Q: What does r²SCAN give for Ni2Ir3Ga3 (P4/mmm, No. 123)?
A: The compression modulus is 229 GPa.

Q: What does GGA-PBEsol give for Sc8Ag4Ga3Sn (Pm-3m, No. 221)?
A: The modulus of rigidity is 41 GPa and the modulus of elasticity in tension is 108 GPa.

Task: estimate the HSE06 with spin-orbit coupling result for MgGeS2 (R-3m, No. 166).
Answer: theoretical Eg 1.59 eV

Task: estimate the r²SCAN result for ordered In0.5Ga0.5O (R-3m, No. 166).
Answer: theoretical Eg 0.00 eV

Task: estimate the r²SCAN result for HoSnGe (Cmcm).
Answer: V/N 23.3 Å^3/atom

Task: estimate the HSE result for LiCu2Cd4Ga3S10 (C2).
Answer: theoretical minimum direct energy gap 2.14 eV and theoretical Eg (with SOC) 2.13 eV

Q: What does r²SCAN give for the (0001) facet of Li2Zr3N4 (P-3m1, No. 164)?
A: The E_surf is 0.20 J/m².

Task: estimate the r²SCAN result for Ti3ON3 (I-43m, No. 217).
Answer: heat of formation -2.08 eV per atom

Task: estimate the r2SCAN+rVV10 result for CuGaTe2 (Pna21).
Answer: volumetric mass density 6.00 g/cm3, formation energy ΔEcp relative to the most competing phases 10 meV/atom and cohesion energy 3.35 eV per atom
As measured, CuGaTe2 (I-42d) has a cohesive energy of 3.239 eV per atom (heat of atomization). As measured, CuGaTe2 (chalcopyrite, I-42d) has a density of 5.99 g/cm³.

Q: What does HSE give for La2Zr2O7 (Fd-3m)?
A: The theoretical minimum direct energy gap is 5.60 eV and the theoretical Eg (with SOC) is 5.57 eV.

Q: What does r2SCAN+rVV10 give for K2Zn3Se4 (P-4m2, No. 115)?
A: The average surface energy γ_avg of the Wulff particle is 0.33 J/m², the percentage area of the main crystallographic form in the equilibrium habit is 52 %, the equilibrium morphology flatness is 1.7, the elongation of the Wulff shape is 1, the sphericity Ψ of the equilibrium particle shape is 0.88 and the formation energy of a 5-nanometer particle is -0.885 eV per atom.

Q: What does GGA-PBEsol give for YAu4In5Sn2 (P-42m, No. 111)?
A: The volumetric mass density is 9.73 g/cm3, the formation energy ΔEcp relative to the most competing phases is 58 meV/atom and the N(EF) is 0.40 per eV per atom.

Q: What does r2SCAN+D4 give for CdI2-type HfTe2?
A: The magnetization M is 0.00 μB/atom.

Task: estimate the r²SCAN result for the (001) facet of LaVC2 (Pnma, No. 62).
Answer: E_vac − EF 3.67 eV

Q: What does r²SCAN give for the (131) surface of Ga8Ge (Fmmm)?
A: The E_surf is 0.49 J/m².

Q: What does HSE give for ordered Hf0.25Zr0.75O2 (P-1, No. 2)?
A: The theoretical minimum direct energy gap is 5.35 eV.

Q: What does r²SCAN give for Mg3AsN (Imma)?
A: The theoretical Eg is 2.05 eV.

Q: What does r²SCAN give for MnNiSi (F-43m, No. 216)?
A: The heat of formation is -0.33 eV per atom.

Task: estimate the r²SCAN result for the (2-1-11) facet of YAl3C3 (P-31m, No. 162).
Answer: E_surf 1.40 J/m²

Q: What does r²SCAN give for BaAl2O(BO3)2 (P21/m, No. 11)?
A: The volumetric mass density is 3.49 g/cm3 and the cohesion energy is 6.48 eV per atom.

Q: What does r²SCAN give for Ni3Cu (I4/mmm, No. 139)?
A: The V/N is 10.7 Å^3/atom.

Q: What does r²SCAN give for Li10Zn8N9 (P31m, No. 157)?
A: The volumetric mass density is 4.65 g/cm3, the formation energy ΔEcp relative to the most competing phases is 16 meV/atom, the cohesion energy is 3.00 eV per atom and the N(EF) is 0.19 per eV per atom.

Q: What does r2SCAN+rVV10 give for a neutral Cu vacancy in CuHg2InSe4 (Cm) (Cu-rich)?
A: The formation energy is 0.56 eV.

Task: estimate the r²SCAN result for NiW4S8 (P21/m).
Answer: V/N 17.9 Å^3/atom

Q: What does r2SCAN+U give for TlFeO3 (Pnma, No. 62)?
A: The heat of formation is -1.26 eV per atom.

Q: What does r²SCAN give for Ni4In2RhRuO12 (R3, No. 146)?
A: The largest site-resolved magnetic moment is 1.43 Bohr magnetons, the μ_0M_s is 0.17 T and the abs((N_↑ − N_↓)/(N_↑ + N_↓)) at EF is 100 %.

Q: What does r²SCAN give for Li2AgSbS4 (I-42m)?
A: The heat of formation is -0.73 eV per atom.

Q: What does r²SCAN give for La3Mg2Ag4As6 (P31m, No. 157)?
A: The V/N is 23.7 Å^3/atom.

Q: What does HSE06+D3 give for CaCdIn(OH)S3 (R-3m, No. 166)?
A: The V/N is 17.6 Å^3/atom.

Q: What does r²SCAN give for CaIr2P2 (P3221, No. 154)?
A: The modulus of rigidity is 55 GPa and the modulus of elasticity in tension is 146 GPa.

Task: estimate the r²SCAN result for YHgHf2N2 (P63/mmc, No. 194).
Answer: volumetric mass density 11.74 g/cm3, formation energy ΔEcp relative to the most competing phases 103 meV/atom, cohesion energy 5.85 eV per atom and N(EF) 0.32 per eV per atom

Q: What does r2SCAN+rVV10 give for the (10-11) surface of InMo3Re3Te6Se2 (R3)?
A: The E_surf is 0.43 J/m².